First-principles data

| crystal | theory | remark | result |
|---|---|---|---|
| Fe adatom at a close-packed Pt(100) step | transition-state theory on RPBE with r2SCAN+rVV10's prefactor | the same calculation in r2SCAN+rVV10 missed its lab check on barriers | k<sub>edge</sub> per path for hopping along the step foot (T = 25 °C) 1.3 s⁻¹; k<sub>edge</sub> per path for hopping along the step foot (T = 100 °C) 450 s⁻¹; k<sub>edge</sub> per path for hopping along the step foot (T = 250 °C) 360000 s⁻¹; k<sub>edge</sub> per path for hopping along the step foot (T = 400 °C) 1.4e+07 s⁻¹ |
| a single Ir adatom at an A step (with a square microfacet) of fcc Co(111) | transition-state theory on RPBE | the same calculation in r2SCAN+rVV10 missed its lab check on barriers | k<sub>edge</sub> per path for hopping along the step foot (T = 25 °C) 230000 s⁻¹; k<sub>edge</sub> per path for hopping along the step foot (T = 100 °C) 5.9e+06 s⁻¹; k<sub>edge</sub> per path for hopping along the step foot (T = 250 °C) 2.4e+08 s⁻¹; k<sub>edge</sub> per path for hopping along the step foot (T = 400 °C) 1.9e+09 s⁻¹ |
| a single Sb adatom at a close-packed step of Ta(110) | transition-state theory on r2SCAN+rVV10 with PBEsol's prefactor | this method missed its lab check on barriers; the slab's magnetism may be an artefact | k<sub>edge</sub> per path for hopping along the step foot (T = 25 °C) 24 s⁻¹; k<sub>edge</sub> per path for hopping along the step foot (T = 100 °C) 3900 s⁻¹; k<sub>edge</sub> per path for hopping along the step foot (T = 250 °C) 1.3e+06 s⁻¹; k<sub>edge</sub> per path for hopping along the step foot (T = 400 °C) 3.2e+07 s⁻¹ |
| In adatom at a close-packed Ag(100) step | transition-state theory on RPBE with r2SCAN+rVV10's prefactor | the same calculation in r2SCAN+rVV10 missed its lab check on barriers; only a scale, as the barrier is under 3 kT | k<sub>edge</sub> per path for hopping along the step foot (T = 400 °C) 1.3e+11 s⁻¹ |
| isolated Ni atom adsorbed at the B-type ledge of Cu(111) (triangular microfacet geometry) | transition-state theory on PBEsol with r2SCAN+rVV10's prefactor | the same calculation in r2SCAN+rVV10 missed its lab check on barriers | k<sub>edge</sub> per path for hopping along the step foot (T = 25 °C) 620000 s⁻¹; k<sub>edge</sub> per path for hopping along the step foot (T = 100 °C) 1.3e+07 s⁻¹; k<sub>edge</sub> per path for hopping along the step foot (T = 250 °C) 4.4e+08 s⁻¹; k<sub>edge</sub> per path for hopping along the step foot (T = 400 °C) 3e+09 s⁻¹ |
| isolated Ti atom adsorbed at the B-type ledge of Ir(111) (triangular microfacet geometry) | transition-state theory on RPBE with r2SCAN+rVV10's prefactor | the same calculation in r2SCAN+rVV10 missed its lab check on barriers | k<sub>edge</sub> per path for hopping along the step foot (T = 25 °C) 6.2e+06 s⁻¹; k<sub>edge</sub> per path for hopping along the step foot (T = 100 °C) 8e+07 s⁻¹; k<sub>edge</sub> per path for hopping along the step foot (T = 250 °C) 1.5e+09 s⁻¹; k<sub>edge</sub> per path for hopping along the step foot (T = 400 °C) 7.4e+09 s⁻¹ |
| a single Mn adatom at an A step (with a square microfacet) of Pd(111) | transition-state theory on PBEsol | the same calculation in r2SCAN+rVV10 missed its lab check on barriers | k<sub>edge</sub> per path for hopping along the step foot (T = 25 °C) 61000 s⁻¹; k<sub>edge</sub> per path for hopping along the step foot (T = 100 °C) 2.3e+06 s⁻¹; k<sub>edge</sub> per path for hopping along the step foot (T = 250 °C) 1.4e+08 s⁻¹; k<sub>edge</sub> per path for hopping along the step foot (T = 400 °C) 1.4e+09 s⁻¹ |
| Rh adatom at a close-packed Nb(110) step | transition-state theory on PBEsol | the same calculation in r2SCAN+rVV10 missed its lab check on barriers | k<sub>edge</sub> per path for hopping along the step foot (T = 25 °C) 15000 s⁻¹; k<sub>edge</sub> per path for hopping along the step foot (T = 100 °C) 650000 s⁻¹; k<sub>edge</sub> per path for hopping along the step foot (T = 250 °C) 4.8e+07 s⁻¹; k<sub>edge</sub> per path for hopping along the step foot (T = 400 °C) 5.2e+08 s⁻¹ |